First-principles data

At the PBEsol level, Hf2O (hafnium oxide) [Pnnm] shows a formation energy from the elements of -1.82 eV atom⁻¹.

At the r2SCAN+D3(BJ) level, a free-standing 2D crystal of MoVTe4 (molybdenum vanadium telluride) [Cm] (1L nanosheet) shows a formation energy from the elements of -0.20 eV atom⁻¹.

According to r²SCAN, Ru4Al5Ge (ruthenium aluminum germanide) [Cmmm] has a ρ of 7.517 g/cm3, an average nearest-neighbour interatomic distance of 2.546 Å, an a-axis lattice constant of 4.341 Å, a b-axis length of 14.32 Å, a lattice parameter c of 4.349 Å and an average bond length from Al to its 14 closest atoms of 2.775 Å.

At the r2SCAN+D4 level, CdHg4SSe4(010) [Imm2] (6.5 Å thick film) shows a surface energy σ of 0.34 J/m2.

According to PBEsol, HfTiNi2 [P21/m] has a formation energy from the elements of -0.46 eV atom⁻¹.

According to TPSS, Mn3CrGa2 intermetallic [Amm2] (remark: doubtful: it includes the strain energy of another functional's geometry) has a formation energy from the elements of -0.13 eV atom⁻¹.

At the HSE06 level, a substitutional Co impurity at the Ni site (Co_Ni) in NiP2 (nickel phosphide) [Pnnm] (1 of 8 replaced) shows an energy of substitution of -0.29 eV.

According to LDA, Ba2Mg2SiGe [Pmc2_1] has a formation energy referenced to the Pnma phases of BaMgSi and BaMgGe of 0.051 meV per atom.

According to LDA, a (0001)-oriented surface of Pd3Ni intermetallic [P6_3/mmc] (6.6 Å thick film) (remark: doubtful: it includes the strain energy of another functional's geometry) has a surface energy σ of 2.04 J/m2.

At the HSE06 level, ZrMnIrGe (zirconium manganese iridium germanide) [F-43m] shows a V/N of 14.8 Å³/atom.

According to vdW-DF-cx, Pd7Cu5 [C2/m] has a D(E) averaged from about 0.4 eV below to about 0.4 eV above EF of 1.043 states/eV per atom.

According to r2SCAN+D3(BJ)-ATM, a substitutional Ga impurity at the Si site (Ga_Si) in Sn3Ge8Si [P3m1] (1 of 4 replaced) (remark: doubtful) has an energy of substitution of -0.31 eV.

At the r2SCAN+D3(BJ)+SOC level, a substitutional Si impurity at the C site (Si_C) (site 1 of 2) in Hf4C3O [Cmmm] (1 of 12 replaced) (remark: doubtful: it includes the strain energy of another functional's geometry) shows an energy of substitution of 4.44 eV.

According to r²SCAN, Cs2Rb2RhO4 (cesium rubidium rhodium oxide) [Cm] has a V/N of 23.1 Å³/atom.

At the HSE06+D3(BJ) level, As3SeS2Cl3 [R3] shows a calculated VBM–CBM gap of 1.88 eV.

At the optPBE-vdW level, a substitutional Co impurity at the Fe site (Co_Fe) in D019 Fe3Ga [P6_3/mmc] (1 of 18 replaced) shows a D(E) averaged from about 0.4 eV below to about 0.4 eV above EF of 0.792 states/eV per atom, a spin polarization near the Fermi level of -23.39 %, a total magnetic moment per cell of 38.73 Bohr magnetons and a largest single-site spin moment (m_max) of 2.282 Bohr magnetons.

At the LDA level, the neutral Zn vacancy (V_Zn) (site 2 of 3) in MgCdZn6S8 (magnesium cadmium zinc sulfide) [P-42m] (supercell of 32 atoms) (remark: doubtful: the moment doesn't fit the electron count, so bands are partly filled on this k-mesh) shows a total magnetic moment per cell of 0.575 Bohr magnetons and a largest single-site spin moment (m_max) of 0.078 Bohr magnetons.

At the LDA level, TiTe2 (titanium telluride) [P6_3mc] shows a D(E) averaged from about 0.2 eV below to about 0.2 eV above EF of 0.530 states/eV per atom.

At the EV93 level, TiAuAl intermetallic [F-43m] (remark: doubtful) shows an average high-frequency dielectric constant of 25.10 and a n∞ (orientational average) of 5.010.

According to SevenNet-0 (machine-learned potential), SrNiSiN [P4/nmm] (remark: doubtful: it relaxed to a cell whose proportions differ from the given one's by over 8%) has a formation energy from the elements of -0.70 eV atom⁻¹.

According to LDA, a free-standing 2D crystal of Ga2TeSe has an E_vac − E_CBM of 4.32 eV.

At the HSEsol level, AcFBrI [R3m] shows a calculated VBM–CBM gap of 4.46 eV.

According to BEEF-vdW, Mg2In7 intermetallic [P-31m] (remark: doubtful: the k-mesh, or the interpolation on it, may be too coarse) has a D(E) averaged from about 0.2 eV below to about 0.2 eV above EF of 0.296 states/eV per atom.

According to HSE06, a (110)-oriented surface of Ag4SnSb (silver tin antimonide) [P4/mmm] (7.8 Å thick film) has an E_vac − EF of 4.47 eV.

According to r2SCAN+SOC, the (110) surface of AuCu2Zn [Pmm2] (10.8 Å film) has a D(E) averaged from about 0.2 eV below to about 0.2 eV above EF of 0.337 states/eV per atom.

At the r²SCAN level, a (010)-oriented surface of AgInSe2 (silver indium selenide) [Pna2_1] (4.3 Å thick film) shows an E_vac − E_CBM of 3.83 eV.

According to LDA, PbSiGe6 [I-4] has a calculated VBM–CBM gap of 0.00 eV.

According to r2SCAN+rVV10, a free-standing 2D crystal of PbCdSn2S4 (lead cadmium tin sulfide) [Pm] (1L nanosheet) has an electron effective mass of 0.14 m_e.

At the r2SCAN+SOC level, B19 WIr(110) (8.2 Å thick film) shows a calculated VBM–CBM gap of 0.00 eV.

According to optB88-vdW, Hg3Zn2Te5 (mercury zinc telluride) [C2] has a V/N of 34.3 Å³/atom.

At the rVV10 level, a substitutional Se impurity at the Te site (Se_Te) (next to 3 Sb) in BiSb2Te3 [P-3m1] (1 of 24 replaced) shows an energy of substitution of -0.12 eV.

At the r²SCAN level, Ba5Se4Te [Immm] shows a V/N of 38.2 Å³/atom.